{"compound": "TiSi2 (titanium disilicide)", "system": "(010)-oriented film, around 8 angstroms thick, outermost silicon swapped out for germanium", "method": "PBE", "vacuum work function [eV]": 4.5}
{"compound": "InS", "space_group": "R3m", "system": "sheet, 4 layers", "method": "vdW-DF-cx", "remark": "doubtful", "ionization energy [eV]": 6.0}
{"compound": "CdAl2SnSb4", "space_group": "Cm", "system": "(010) surface, 11.2 Å film", "method": "PBEsol", "surface formation energy [J/m2]": 0.5}
{"compound": "ordered Cs0.5K0.5Cl", "space_group": "P4/mmm", "method": "PBE+D3+SOC", "mixing energy relative to KCl and CsCl in the Fm-3m structure [meV/atom]": 39.03}
{"compound": "Sb4SeS3I4", "space_group": "Pm", "method": "PBE+D3(BJ)", "heat of formation [eV per atom]": -0.5}
{"compound": "LaScBiAlO6", "space_group": "R3", "method": "PBE", "effective mass of electrons [m0]": 1.15}
{"compound": "CaAu2Cd", "space_group": "Fm-3m", "system": "Li substituting for Au, 1 in 16", "method": "LDA", "remark": "doubtful: it includes the strain energy of another functional's geometry", "energy of substitution [eV]": 0.5}
{"compound": "KBiS2 (potassium bismuth disulfide)", "system": "(11-20)-oriented film, around 10 angstroms thick, outermost potassium swapped out for rubidium", "method": "PBEsol", "mean nearest-neighbor separation [Å]": 2.808, "thickness d from the bottommost to the topmost atom [Å]": 9.004, "nearest-neighbour separation between a substitutional atom and the host film [Å]": 3.286}
{"compound": "Sr2ZrSnO6", "space_group": "I4/m", "method": "PBE", "crystal density [g/cm^3]": 5.734, "mean nearest-neighbor separation [Å]": 2.192, "avg. distance from Sn to its 6 NNs [Å]": 2.082, "avg. distance from Zr to its 6 NNs [Å]": 2.095}
{"compound": "ordered CdS0.5Se0.5", "space_group": "R-3m", "system": "bromine on the selenium site, 14.3% Br-doped", "method": "PBEsol", "electronic density of states near the Fermi level (within about 0.4 eV) [states/eV per atom]": 0.071}
{"compound": "Cu2ZnSnS4 (copper zinc tin sulfide)", "space_group": "I-42m", "system": "aluminum on the tin site, sublattice concentration 1/4", "method": "PET-OMat-S+D3(BJ) (machine-learned potential)", "energy of substitution [eV]": -1.7}
{"compound": "WRh3", "space_group": "P63/mmc", "system": "(0001) surface, 8.7 Å film", "method": "BLYP", "vacuum work function [eV]": 4.9}
{"compound": "WVO4", "space_group": "P-6m2", "system": "fluorine on the oxygen site (next to 3 V), sublattice concentration 1/16", "method": "r²SCAN+rVV10", "electronic density of states near the Fermi level (within about 0.4 eV) [states/eV per atom]": 0.181, "DOS spin polarization near E_F [%]": -46.23, "total spin magnetic moment of the cell [μB]": 2.228, "maximum site-projected spin moment [μB]": 0.806}
{"compound": "ZnSiN2 (zinc silicon nitride)", "space_group": "R-3m", "system": "(11-20)-oriented surface, 8.5 Å slab", "method": "PBE", "ionization energy [eV]": 5.3}
{"compound": "CaSO3", "space_group": "Pnma", "method": "MACE-MPA-0 (machine-learned potential)", "heat of formation [eV per atom]": -2.3, "observed": "CaSO3 (phase not stated): formation enthalpy = -1156 kJ/mol (298 K)"}
{"compound": "MoN", "space_group": "P63/mmc", "system": "neutral Mo vacancy (site 2 of 2), 32-atom cell", "method": "PBE+U", "electronic density of states near the Fermi level (within about 0.4 eV) [states/eV per atom]": 0.379}